* gas-phase dissociative ionization e⁻ + Ni(dmap) → Ni⁺ + dmap + 2 e⁻, dmap: 1-dimethylamino-2-propoxo: PBE0-D3(BJ)//ωB97X-D3(BJ) (remark: not checked against measurements; the double hybrid and the other functionals disagree) thermodynamic threshold (T = 0 K) 11.25 eV
* gas-phase ion-pair formation e⁻ + Al(dmae) → Al⁺ + dmae⁻ + e⁻, dmae: 2-dimethylaminoethoxo: PBE0-D3(BJ)//ωB97X-D3(BJ) (remark: not checked against measurements) thermodynamic threshold (T = 0 K) 9.53 eV
* the gas-phase dissociative electron attachment e⁻ + IrCl(CO)2 → Ir(CO)2⁻ + Cl: PBE0-D3(BJ)//ωB97X-D3(BJ) (remark: not checked against measurements) thermodynamic threshold (T = 0 K) 1.96 eV
* the gas-phase dissociative electron attachment e⁻ + NbS → Nb + S⁻: r2SCAN-D4//ωB97X-D3(BJ) (remark: not checked against measurements) thermodynamic threshold (T = 0 K) 3.26 eV
* electron-impact cracking of HfF4(C2H4) gas to HfF4⁺ + C2H4 + 2e⁻: PBE0-D3(BJ)//ωB97X-D3(BJ) (remark: not checked against measurements) thermodynamic threshold (T = 0 K) 14.20 eV
* the gas-phase dissociative ionization e⁻ + Al(CF3)Cl → Al(CF3) + Cl⁺ + 2 e⁻: r2SCAN-D4//ωB97X-D3(BJ) (remark: not checked against measurements) thermodynamic threshold (T = 0 K) 16.80 eV
* H⁺ fragment ion production via e⁻ + P2H4 → PH2PH + H⁺ + 2e⁻ in the gas phase, parent molecule: diphosphane: PBE0-D3(BJ)//ωB97X-D3(BJ) (remark: not checked against measurements) thermodynamic threshold (T = 0 K) 16.82 eV
* electron-impact cracking of SOCl2 gas to SCl2⁺ + O + 2e⁻: PBE0-D3(BJ)//ωB97X-D3(BJ) (remark: not checked against measurements) thermodynamic threshold (T = 0 K) 13.68 eV
* Ru(OH) + F⁻ channel of DEA to gaseous RuF(OH): B2GP-PLYP-D3(BJ)//ωB97X-D3(BJ) (remark: not checked against measurements) thermodynamic threshold (T = 0 K) 1.77 eV
* gas-phase ion-pair formation e⁻ + InH(NMe3) → In(NMe3)⁺ + H⁻ + e⁻: r2SCAN-D4//ωB97X-D3(BJ) (remark: not checked against measurements) thermodynamic threshold (T = 0 K) 6.72 eV
* gas-phase electron-impact dissociative ionization As(SiH3)3 + e⁻ → SiH3⁺ + As(SiH3)2 + 2e⁻: ωB97M-V//ωB97X-D3(BJ) (remark: not checked against measurements) thermodynamic threshold (T = 0 K) 10.86 eV
* the gas-phase dissociative ionization e⁻ + HfCpF3 → HfF3 + Cp⁺ + 2 e⁻: PBE0-D3(BJ)//ωB97X-D3(BJ) (remark: not checked against measurements) thermodynamic threshold (T = 0 K) 12.50 eV
* CH3 + Cl⁻ channel of DEA to gaseous CH3Cl: ωB97M-V//ωB97X-D3(BJ) (remark: not checked against measurements) thermodynamic threshold (T = 0 K) 0.00 eV
* gas-phase ion-pair formation e⁻ + Sn(acac) → Sn⁺ + acac⁻ + e⁻, acac: acetylacetonato: CCSD(T)//ωB97X-D3(BJ) (remark: not checked against measurements) thermodynamic threshold (T = 0 K) 7.93 eV
* the gas-phase dissociative ionization e⁻ + GeH2(AsH3) → GeH2⁺ (as loosely held pieces) + AsH3 + 2 e⁻: ωB97M-V//ωB97X-D3(BJ) (remark: not checked against measurements) thermodynamic threshold (T = 0 K) 9.34 eV
* gas-phase dissociative ionization e⁻ + Mo(acac)2 → Mo(acac) + acac⁺ (rearranged) + 2 e⁻, acac: acetylacetonato: ωB97M-V//ωB97X-D3(BJ) (remark: not checked against measurements; a ground state's spin is unsure) thermodynamic threshold (T = 0 K) 13.77 eV